Crystal & Space group & Case & Functional & Remark & Result & measured \\
\hline
In6BAs7 & R3m & - & DFT (PBEsol) & - & volume 26 Å³ per atom & - \\
La5Ag4Zn intermetallic & P4/mmm & - & AM05 & - & N(E) within ~0.2 eV of E_F 1.106 states/eV per atom & - \\
Mg6Rh2Pt intermetallic & P-3m1 & +2% equibiaxial strain in (0001) & PBEsol+DMFT & - & calculated band gap E_g 0.0 eV & - \\
Pt5Ni3 intermetallic & I-4m2 & - & EAM (force field) & - & volume 13 Å³ per atom & - \\
magnesium lanthanum tantalum oxide (Mg2LaTaO6) & R-3 & - & r2SCAN meta-GGA & - & median energy of optical transitions 8.843 eV & - \\
nickel sodium manganese oxide (NiNa2Mn2O6) & R3 & - & DFT (PBEsol) & - & formation enthalpy -1.6 eV/atom & - \\
C10H6O6 & C2/c & under an applied pressure of 1 GPa & r2SCAN+D3(BJ) & - & calculated minimum vertical band gap 2.461 eV & - \\
Fe2CoPd9 intermetallic & P4/mmm & - & DFT (PBEsol) & - & N(E) within ~0.4 eV of E_F 1.141 states/eV per atom; near-E_F spin polarization -53.80 %; largest single-site spin moment (m_max) 3.233 μB & - \\
ordered NaAuSe0.5S2.5 & C2 & - & BLYP & doubtful & average electron effective mass 0.69 m_0 & - \\
sodium scandium titanium oxide (Na2ScTiO4) & P2/m & +0.8% equibiaxial strain in (001) & r2SCAN meta-GGA & - & volume 11 Å³ per atom & - \\
calcium tin fluoride (Ca3SnF2) & Cmcm & under an applied pressure of 2 GPa & N12-SX & - & calculated band gap E_g 1.4 eV & - \\
Zr2AuIn3 & R-3m & - & vdW-DF-cx & - & formation enthalpy -0.2 eV/atom & - \\
Hf2Sn3Te10 & P-3m1 & - & r2SCAN+D3(BJ) & - & lattice parameter along the a axis 4.051 angstrom; c lattice constant 33.86 angstrom; mass per unit volume 6.863 g/cm³; average nearest-neighbor distance 2.919 angstrom; shortest Sn nearest-neighbour distance 2.932 angstrom; longest Sn bond length in the first coordination shell 2.937 angstrom & - \\
lithium chromium sulfide (LiCrS2) & C2/m & - & LDA (VWN) & doubtful & average electron effective mass 0.58 m_0 & - \\
IrPd3 intermetallic & Pm-3m & - & DFT-LDA & - & formation enthalpy 0.1 eV/atom & - \\
Ta3AgAu intermetallic & Cm & - & PET-OMAD-S (machine-learned potential) & - & bulk modulus B 182 GPa & - \\
WNi3 intermetallic & P4/mmm & - & r2SCAN meta-GGA & - & N(E) within ~0.2 eV of E_F 1.290 states/eV per atom; average electron speed at the Fermi level 2.569 10⁵ m/s & - \\
Hf2WPt intermetallic & P4/mmm & - & DFT (PBEsol) & - & elastic stiffness constant C13 140.4 GPa; elastic stiffness constant C33 290.9 GPa; elastic stiffness constant C44 79.55 GPa; Poisson's ratio from the Hill-averaged bulk and shear moduli 0.335; longitudinal sound speed in the polycrystalline material 4.117 km s⁻¹; v_t (polycrystal) 2.052 km s⁻¹ & - \\
CBrN & R3m & - & r2SCAN+D3(BJ) & doubtful & average electron effective mass 1.18 m_0 & - \\
CS2 & P42/mnm & - & DD-PBE0+SOC & - & calculated minimum vertical band gap 4.896 eV & - \\
NiZnSi6N6 & Fm-3m & - & DFT (PBEsol) & - & volume 28 Å³ per atom & - \\
vanadium tin antimonide (V6SnSb) & Pm-3 & - & DFT (PBEsol) & - & bulk modulus B 184 GPa & - \\
La4SnPTe2 & P2/m & - & HSE06 hybrid DFT & - & formation enthalpy -1.6 eV/atom & - \\
cobalt iron silicide (Co2FeSi) & Pm-3m & - & SevenNet-l3i5 (machine-learned potential) & - & volume 11 Å³ per atom & - \\
In2GaN3 & Immm & - & DFT (PBEsol) & - & average electron effective mass 0.09 m_0 & - \\
C3H7PO2 & P-1 & at 4 GPa & HSE06+BSE & - & binding energy E_b of the lowest-energy direct exciton 2.206 eV; optical gap (lowest bright exciton) 3.022 eV; index of refraction n at a wavelength of 589 nm accounting for electron-hole attraction 1.908 & - \\
GaAl2P3 & Cc & -2% uniaxial strain along [100] & GFN1-xTB (tight binding) & - & strain energy per atom 2.662 meV per atom; applied uniaxial stress (σ > 0 for tension) -2.008 GPa & - \\
ordered Tl2Se2.5Te0.5 & I4/m & under an applied pressure of 1 GPa & rMS-RPBEl & - & N(E) within ~0.2 eV of E_F 0.504 states/eV per atom & - \\
NbCu7 intermetallic & Fm-3m & -1.6% equibiaxial strain in (001) & DFT (PBEsol) & doubtful & magnetization M 0.2 μ_B/atom & - \\
Lu2RuIr intermetallic & Fm-3m & - & HSE06 hybrid DFT & doubtful: differences from other cells or methods may come from unequal k-meshes, smearings or other settings & VRH shear modulus G 81.61 GPa; aggregate Young's modulus Y (VRH) 206.4 GPa; elastic stiffness constant C11 267.8 GPa; elastic stiffness constant C12 85.62 GPa; elastic stiffness constant C44 75.84 GPa & - \\
AlPO4 & Cmcm & - & HSE06 hybrid DFT & doubtful: it includes the strain energy of another functional's geometry & formation enthalpy -2.7 eV/atom & AlPO4 (hexagonal, P3121): formation enthalpy = -1734 kJ/mol (298.15 K) \\
HfTa2Fe3 & P4/mmm & - & r2SCAN meta-GGA & - & formation enthalpy -0.1 eV/atom & - \\